Formula	Symmetry	System	Method	Remark	Result
electron-induced dipolar dissociation of gaseous MoH$_2$Cl into H⁻ and rearranged MoHCl⁺	-	-	ωB97M-V//ωB97X-D3(BJ)	not checked against measurements	thermochemical threshold energy at 0 K 9.75 eV
N on O's site in amorphous In-Zn oxide (In:Zn = 2:1)	-	-	DD-PBE0	a learned potential made the glass; not checked against measurements, and a related check on crystals missed	standard deviation over sites of the reaction energy of filling the O vacancy (from ½N2, charge +2 when empty and -1 when filled, Fermi level at the conduction band minimum) 0.93 eV
interstitial O near the interface of amorphous SiO2 on amorphous InGaZnO4	-	1.6 Å into the amorphous SiO2 from interface 2, bonded to 2 O at charge +2, bonded to 2 Si at charge -2	HSE06	one site in one model; the defect moves or rebonds away from this site; not converged with the cell's size; its depth differs with its charge; this method missed its lab check	effective correlation energy U (charge 0) 2.92 eV
TiN(111), with a full layer of O in the places of the next N, and H on one O in three	-	C atom (in C7H18NSi, which has no bond to the surface; bonded to 3 H and Si; C-Si 1.87 Å) of reacted trimethyl(pyrrolidino)silane (turned into C7H18NSi (with H from the slab, with no bond to the surface)), coverage 1.08 per nm²	r2SCAN ΔSCF on r2SCAN+rVV10 geometries	not checked against measurements; an idealized termination; other products may be lower; a charge-transfer final state, so the main line may lie higher	core-level C 1s binding-energy shift (relative to C bonded to 3 H and Si in gaseous SiMe3(NC4H8), after adding the adsorbate-free surface's work function) 0.19 eV; final-state (screening) part of the C 1s shift (relative to C bonded to 3 H and Si in gaseous SiMe3(NC4H8), after adding the adsorbate-free surface's work function) -1.61 eV
initially bare Ru(0001), after adsorbing 11.9 O per nm²	-	removal of one surface atom as RuO3(g), 0.76 nm² cell	RPBE//r2SCAN+rVV10	not checked against measurements; an upper bound	removal energy (at the easiest site found, with any ligands taken from the surface) 4.68 eV
gas-phase reaction CI → C + I	-	-	a collision-limit estimate on CCSD(T)//PBE0-D3(BJ)	not checked against measurements	log10 of an upper bound on the high-pressure rate constant in s⁻¹ (200 °C) -13.6; log10 of an upper bound on the high-pressure rate constant in s⁻¹ (300 °C) -8.6; log10 of an upper bound on the high-pressure rate constant in s⁻¹ (400 °C) -5.1
α-cristobalite SiO2(101) with 4.9 single silanols per nm²	-	surface O atom (bonded to H and Si, and to Ga of the adsorbate; donating an H bond to O; level with the adsorbate-free surface's top heavy atom) beside the adsorbed product of the step O-GaMe2* + O3 → O-GaMe(CH2-OOOH)* (earlier: GaMe3 binds at O-H and loses Me as CH4), coverage 0.61 per nm²	r2SCAN on r2SCAN+rVV10 geometries	the product may have lower forms	Bader charge of O (ground state) -1.48 e; Bader charge of O (with the core hole, counting its charge) -0.92 e
La in place of Zr paired with a vacancy of O at the 180° domain wall on (010) in polar orthorhombic (Pca21) ZrO2	-	with the tetragonal pattern kept and the polar layers in register, charge +1, defect at (0, 0, 0) and (-0.25, -0.25, -0.25) of the non-polar parent's cell, 3-fold O site, one defect per 54 Å² of wall, wall moving with oxygen staying in its cation tetrahedron	r2SCAN+rVV10	not checked against measurements	barrier for the same area of wall without the defect 0.096 eV
β-Si3N4(0001) with 6.0 NH2 and 6.0 NH per nm²	-	band of the antisymmetric N-H stretch of weakly hydrogen-bonded NH2 bonded to Si (2 modes per cell) at the reacting site before the step N-H* + SiMe3Cl → N-SiMe2Cl* + CH4, 1.5 nm² cell	HSE06-D3(BJ)	such values missed their lab check in r2SCAN+rVV10	harmonic wavenumber (intensity-weighted mean) 3653 cm-1
pre-reaction complex of the gas-phase ligand exchange RhCl(CO)$_2$ + AlH(CH$_3$)$_2$ → RhH(CO)$_2$ + Al(CH$_3$)$_2$Cl	-	singlet	PW6B95-D3(BJ)//ωB97X-D3(BJ)	not checked against measurements	enthalpy at 298 K relative to the separated reactants -169.0 kJ/mol
gas-phase protolysis Al(CH3CH(CH3)O)(CH3)2 + HI → Al(CH3)2I + CH3CH(CH3)OH	-	-	collision theory for hard spheres 5 Å across	not checked against measurements; no saddle was found, and the real rate may be far lower	log10 of an upper bound on the rate constant in cm³ molecule⁻¹ s⁻¹ (100 °C, high-pressure limit) -9.5; log10 of an upper bound on the rate constant in cm³ molecule⁻¹ s⁻¹ (200 °C, high-pressure limit) -9.5; log10 of an upper bound on the rate constant in cm³ molecule⁻¹ s⁻¹ (300 °C, high-pressure limit) -9.5; log10 of an upper bound on the rate constant in cm³ molecule⁻¹ s⁻¹ (400 °C, high-pressure limit) -9.4
yttrium-doped wurtzite Al$_{0.75}$Sc$_{0.25}$N (16.7% of cation sites)	-	(0001) film at +2% biaxial strain, one quasi-random Al28Sc12Y8N48 cell	r2SCAN	the same calculation in r2SCAN+rVV10 missed its lab check	optical permittivity perpendicular to c 5.25; optical permittivity along c 5.46
amorphous In-Ga-Zn oxide (In:Ga:Zn = 4:2:3)	-	O atom (bonded to 1 In, 1 Ga and 2 Zn; to 1 In, 1 Ga and 1 Zn without the defect; 1.45 Å from the defect) at interstitial H (charge -1; as a hydroxyl; nearest metals Ga at 2.2 Å, Zn at 2.2 Å, Ga at 2.5 Å, Zn at 2.6 Å and In at 3.1 Å)	HSE06 on r2SCAN geometries	such values missed their lab check; a learned potential made the glass; metals trap two of the electrons, and in HSE06 such forms are almost never as stable as charge +1; includes a lasting rearrangement of the glass	quadrupole coupling C_Q of ¹⁷O -2.80 MHz
the gas-phase dissociative ionization e⁻ + SiH3(vinyl) → SiH2(vinyl) + H⁺ + 2 e⁻	-	-	r2SCAN-D4//ωB97X-D3(BJ)	not checked against measurements	thermochemical threshold energy at 0 K 17.20 eV
SiGe (space group F-43m) doped with 2.2×10²⁰ cm⁻³ C occupying 0.926% of the Ge sublattice	-	ordered alloy, periodic array of neutral dopants, at the undoped r2SCAN lattice, no spin-orbit coupling	LAK on r2SCAN geometries	not checked against measurements	number of free carriers per dopant in the host's bands 0.00
NH$_3$-mediated Ge–O bond scission in the GeO$_2$ model cluster Ge(OH)$_3$-OGe(OH)$_3$ in water	-	3 further explicit waters, etchant at 1 mol/L, associative path	PBE0-D3(BJ)/SMD//B3LYP-D4	this method missed its lab check	Gibbs energy of the third intermediate relative to the separated reactants (adduct, 25 °C) 39.4 kJ/mol; Gibbs energy of the fourth transition state relative to the separated reactants (Ge-O breaks, 25 °C) 40.5 kJ/mol; Gibbs energy of the product complex relative to the separated reactants (25 °C) 7.4 kJ/mol
L12 Al$_3$Sc	-	point defect Au$_\text{Sc}$	RPBE	not checked against measurements	lowest principal value of the elastic dipole (positive if it expands the crystal) 1.6 eV; middle principal value of the elastic dipole (positive if it expands the crystal) 1.6 eV; highest principal value of the elastic dipole (positive if it expands the crystal) 3.1 eV
a vacancy of O at the 180° domain wall on (010) in polar orthorhombic (Pca21) Hf0.5Zr0.5O2	-	with the tetragonal pattern reversed and the polar layers in register, which is locally Pbca, cations ordered in planes that alternate along c, charge +1, defect at (0.25, 0.75, 0.25) of the non-polar parent's cell, 3-fold O site, one defect per 53 Å² of wall	LDA on r2SCAN+rVV10 geometries	not checked against measurements; uncorrected for its images' field, which can attract the wall	binding energy to the wall (positive if they attract) 0.004 eV; size of its energy difference between the two domains 0.000 eV
alpha-Al2O3	R-3c	P on Al's site, neutral, 1e20 defects/cm³	PBEsol (partly with r2SCAN force constants) + T-matrix and Boltzmann transport	the same calculation in r2SCAN missed its lab check	lattice thermal conductivity at 300 K (perpendicular to c) 29.1 W/(m K); lattice thermal conductivity at 300 K (along c) 28.3 W/(m K)
GaAs	-	point defect Zn$_\text{Ga}$, charge -1, no free-carrier scattering, 1e20 defects/cm³, 300 K, relaxation-time approximation	PBEsol (partly with r2SCAN force constants) + T-matrix and Boltzmann transport	the same calculation in r2SCAN missed its lab check on dopants that give free carriers; the defect's scattering is probably a little low; the change in the bonds probably reaches beyond the atoms calculated	phonon frequency (below which 50% of the heat is carried) 1.6 THz; phonon mean free path (below which 50% of the heat is carried) 240 nm
the Σ3 (77-8)/(-1-14)[1-10] asymmetric tilt grain boundary in bcc Mo	-	-	r2SCAN + Landauer transport	this method missed its lab check; may not be converged	specific resistance 0.714 fΩ m²; mean electron reflection probability (incident from the (77-8) grain) 46.1 %; mean electron reflection probability (incident from the (-1-14) grain) 47.0 %; Landauer conductance per area 0.6523 ×10¹⁵ S/m²
HfO2/SiO2 on Si(001)	-	Si atom (bonded to 1 H at 1.49 Å and 3 Si at 2.37 to 2.43 Å; 0.5 Å into the Si from the Si/SiO2 interface at the channel's upper face) in a stack	r2SCAN ΔSCF on HSE06 geometries	atoms' shifts narrowly missed their lab check; one small model of the interface; the frozen core made Si's shifts 12% too large in test molecules	core-level Si 2p binding-energy shift (relative to the mean line inside the Si) 0.26 eV
a-In$_2$O$_3$	-	In atom (with a share of the trapped electrons; neighbours O at 2.10, 2.17, 2.25, 2.28 and 2.37 Å; nearest metal In at 2.94 Å; 5.31 Å from the defect) at interstitial H (charge -1; as a hydroxyl; nearest metals In at 2.5 Å, In at 2.5 Å, In at 2.6 Å, In at 2.8 Å and In at 2.8 Å)	LAK ΔSCF on r2SCAN geometries	not checked against measurements; a learned potential made the glass; it may ionize in a larger cell; metals trap two of the electrons, and in HSE06 such forms are almost never as stable as charge +1; includes a lasting rearrangement of the glass; without the cell's charged background, about 0.2 eV higher per unit of positive charge	core-level In 3d binding-energy shift (relative to its element's mean in the defect-free film) -0.64 eV
amorphous MoO$_3$ with 4.1 OH/nm² (model of the native oxide on Mo)	-	reaction Ru(EtCp)(NC4H4) → RuC11H13N(H)* (in which the surface's O-H bond parts, with what it took from the surface in brackets; Ru(EtCp)(NC4H4) = (ethylcyclopentadienyl)(pyrrolyl)ruthenium), 1.46 nm² cell, gas at 10 Pa	transition-state theory on optB88-vdW//r2SCAN+rVV10	r2SCAN+rVV10 missed its lab check on sticking probabilities; a higher saddle may lie on the way; no saddle was found; one patch of a glass that a learned potential made	log10 of the forward rate per site in s⁻¹, ignoring the reverse reaction (250 °C) 4.2
the gas-phase dissociative ionization e⁻ + Ru(Me-amd)2(CO) → Ru(Me-amd)(CO)⁺ + Me-amd + 2 e⁻	-	Me-amd: N,N'-dimethylacetamidinato	r2SCAN-D4//ωB97X-D3(BJ)	not checked against measurements	thermochemical threshold energy at 0 K 9.97 eV
gaseous Ru(CO)2(N2)	-	name: dicarbonyl(dinitrogen)ruthenium	ωB97M-V//ωB97X-D3(BJ)	-	Ru 4d share of the orbital emptied by vertical ionization 80 %; Ru 5s share of the orbital emptied by vertical ionization 16 %; root-mean-square radius of the orbital emptied by vertical ionization 1.3 Å
w-CdSe with a 180° domain wall on (10$\bar{1}$0)	-	the zigzag inversion boundary IDB*	r2SCAN+rVV10	not checked against measurements	wall energy 106.6 mJ/m²; barrier for the whole wall to move one step 176.0 mJ/m²; change in polarization across the wall 98.0 μC/cm²
Si(SH) + Cl⁺ + 2e⁻ channel in the electron ionization of gas-phase SiCl(SH)	-	-	r2SCAN-D4//ωB97X-D3(BJ)	not checked against measurements	thermochemical threshold energy at 0 K 17.32 eV
vacuum-separated ZrO$_2$ (111) slab containing 5 cation planes and constructed from the cubic structure (space group Fm-3m)	-	at -1.5% biaxial strain, bare, held to its symmetry	r2SCAN+rVV10	not checked against measurements; keeps its phase only while its symmetry is held	surface stress along the cell's 7.08 Å edge (positive if tensile) 5.74 N/m; surface stress perpendicular to the cell's 7.08 Å edge (positive if tensile) 5.73 N/m; magnitude of the shear surface stress along the cell's 7.08 Å edge 0.01 N/m
Sc	P6$_3$/mmc, #194	γ-line for a rigid shift of 1/3[2$\bar{1}$$\bar{1}$0] on the (0001) plane	RPBE on r2SCAN geometries	not checked against measurements	unstable stacking fault energy (also relaxed sideways) 229 mJ/m²
V_O near the interface of HfO$_2$/SiO$_2$ on Si$_{0.75}$Ge$_{0.25}$(001) pseudomorphically strained to Si	-	2.6 Å into the amorphous SiO2 from interface 1, the upper (001) face of Si0.75Ge0.25 against SiO2, total charge 0, reaction: among the atoms of Si-Si + H2, a step that breaks H-H and forms Hf-O, Si-H and Si-H	r2SCAN + transition-state theory with a kT/h prefactor	one path at one site in one model; a more direct path may be much lower; the reactants have a lower arrangement; not checked against measurements	log10 of the zero-point-corrected forward rate per second (at 125 °C) -5.9; log10 of the zero-point-corrected forward rate per second (at 400 °C) 2.0
ceria (CeO$_2$)	Fm$\bar{3}$m, #225	point defect F$_\text{i}$	r2SCAN with HSE06 band edges	r2SCAN misplaces the host's 4f levels; a lower state may be missing; the guest may have taken a host atom's site; a charge may not be stable; the host's gap may be too narrow; the carriers probably lie mostly on the host's atoms	transition level above valence band (+3/+1) 0.93 eV; transition level below conduction band (+3/+1) 2.70 eV; transition level above valence band (+1/-1) 1.42 eV; transition level below conduction band (+1/-1) 2.21 eV